Compound & Case & Method & Remark & Result \\
\hline
bare (0001) face of ruthenium & reaction Hf(MeCp)2Me(OMe) → C14H19HfO* + H* (by C-H scission; Hf(MeCp)2Me(OMe) = methoxo(methyl)bis(methylcyclopentadienyl)hafnium) at a full inhibitor layer of trimethoxy(propyl)silane (bound by Si(nPr)(OMe)3 → SiC6H15O3* + ½ H2; 1.9 per nm²), supercell area of 1.57 nm² & r²SCAN+rVV10 & - & Bader net atomic charge of the reacting C at the saddle point -0.08 e; Bader net atomic charge of the reacting H at the saddle point -0.16 e \\
MoCl$_{5}$* + SiI$_{3}$* → MoCl$_{4}$* + SiClI$_{3}$* step on the (112) surface of tetragonal MoSi$_{2}$ with Si termination & - & harmonic transition-state theory on r²SCAN+rVV10//rev-vdW-DF2 & the same calculation in rev-vdW-DF2 missed its lab check on barriers; close to its periodic image, so may depend on the cell's size; a much lower path may exist; only an estimate, as no saddle converged; further bonds break past the saddle & log10 of the forward rate constant in site⁻¹ s⁻¹ at 200 °C and unit coverages -2.1; log10 of the forward rate constant in site⁻¹ s⁻¹ at 300 °C and unit coverages 0.3; log10 of the forward rate constant in site⁻¹ s⁻¹ at 400 °C and unit coverages 2.0 \\
GeH(OH)$_{2}$-SiH$_{3}$ + HO$_{2}$⁻ reaction in aqueous solution (Ge–Si bond oxidation, SiGe cluster model) & with 3 extra water molecules treated explicitly, 1 mol L⁻¹ etchant, oxidation via a multistep mechanism & PBE0-D3(BJ)/SMD//B3LYP-D4 & this method missed its lab check; ωB97M-V's barriers for Ge and SiGe are far above those from measured etch rates & largest free energy barrier at 25 °C measured from the reactants or any preceding minimum 25.4 kJ mol⁻¹; common logarithm of the transition-state theory (TST) rate per bond per second in 1 molar etchant at 25 °C 8.3 \\
baddeleyite-type HfO$_{2}$ & Ru$_{Hf}$ defect, total magnetization (μB): 2 for q = +2, 3 for q = +1 & r²SCAN & a lower electronic state was found; the host also self-traps holes; from an extrapolated curve; such barriers missed their lab check, and real ones can be far lower & classical thermal barrier for hole capture from the 1D configuration-coordinate model, starting charge state +1 0.24 eV; E$_{b}$ (Marcus), hole capture, q = +1 0.25 eV \\